Computed values

We ran r²SCAN + transition-state theory with r²SCAN vibrations on cubic CoSi [P213, no. 198] (0.2 at.% excess Si) (remark: this method missed its lab check on diffusion in compounds; a lower path may exist) and found that its Arrhenius activation energy at 300 °C of the net-transport (not tracer) diffusivity of Co is 3.33 eV, its log10 of the net-transport (not tracer) diffusivity of Co in cm²/s at 100 °C is -47.3, its log10 of the net-transport (not tracer) diffusivity of Co in cm²/s at 300 °C is -31.6, its log10 of the net-transport (not tracer) diffusivity of Co in cm²/s at 400 °C is -27.3, its prefactor of the net-transport (not tracer) diffusivity of Co is 0.005 cm²/s and its activation volume of the net-transport (not tracer) diffusivity of Co is 0.58 atomic volumes.